We ran PBE on orthorhombic Ru11Pt in Pmm2 (uniaxial strain ∥ [100]: +1.5%, transverse dimensions constant) and found that its mean density of states in a window of roughly ±0.4 eV centred on EF is 0.929 states/eV per atom, its strain-induced change in total energy is 4.795 meV atom⁻¹ and its uniaxial tensile stress (negative in compression) is 7.557 GPa.

When monoclinic TiNb2N3 in C2/m (-3.6% (001) biaxial strain, out-of-plane dimension fixed) is calculated with r2SCAN+D3(BJ), the mean density of states in a window of roughly ±0.4 eV centred on EF is 0.381 states/eV per atom.

When trigonal TaWMo2N4 in P3m1 (+1% uniaxial strain parallel to [0001]) is calculated with PBE, the mean density of states in a window of roughly ±0.4 eV centred on EF is 0.419 states/eV per atom.

We ran r²SCAN on TaNbMo2C2 in P3m1 (P3m1 order with 40% unlike pairs) and found that its mean density of states in a window of roughly ±0.4 eV centred on EF is 0.350 states/eV per atom.

When orthorhombic NbW2Mo2Si10 in Fmmm is calculated with PBE, the mean density of states in a window of roughly ±0.4 eV centred on EF is 0.209 states/eV per atom.

We ran PBEsol on NbSTe in F-43m and found that its mean density of states in a window of roughly ±0.4 eV centred on EF is 0.669 states/eV per atom.

We ran PBEsol on trigonal Ru3Co6Cu5 in P3m1 (+0.5% uniaxial strain parallel to [0001]) and found that its mean density of states in a window of roughly ±0.4 eV centred on EF is 0.987 states/eV per atom, its spin polarization near the Fermi level is -21.24 %, its maximum local spin moment is 1.599 μ_B, its strain-induced change in total energy is 0.247 meV atom⁻¹ and its uniaxial tensile stress (negative in compression) is 1.516 GPa.

When klockmannite CuSe in P63/mmc is calculated with PBE, the mean density of states in a window of roughly ±0.4 eV centred on EF is 0.332 states/eV per atom.

When cementite-type tricobalt carbide (-3.6% uniaxial strain parallel to [100]) is calculated with PBEsol, the mean density of states in a window of roughly ±0.4 eV centred on EF is 1.098 states/eV per atom, the spin polarization near the Fermi level is -47.49 %, the maximum local spin moment is 0.987 μ_B and the uniaxial tensile stress (negative in compression) is -12.88 GPa.

When orthorhombic Fe6Co5Ni in Cmmm (+2% (100) biaxial strain, out-of-plane dimension fixed) is calculated with PBE, the mean density of states in a window of roughly ±0.4 eV centred on EF is 0.852 states/eV per atom, the spin polarization near the Fermi level is -64.68 %, the maximum local spin moment is 2.823 μ_B, the strain-induced change in total energy is 10.53 meV atom⁻¹ and the average in-plane stress (tensile positive) is 7.360 GPa.

We ran PBEsol on LuFe6Ge3Si3 in P-6m2 (spins alternating (0001) planes) and found that its mean density of states in a window of roughly ±0.4 eV centred on EF is 0.750 states/eV per atom, its maximum local spin moment is 1.363 μ_B and its total energy with respect to the ferromagnetically initialised solution is -19.33 meV per Fe atom.

When orthorhombic Pb3CdSn2S6 in Cmmm (+1.5% (100) biaxial strain, out-of-plane dimension fixed) is calculated with r²SCAN (remark: doubtful: the average over energy may be far from the value at the Fermi level itself, and can even change the other way), the mean density of states in a window of roughly ±0.4 eV centred on EF is 0.021 states/eV per atom.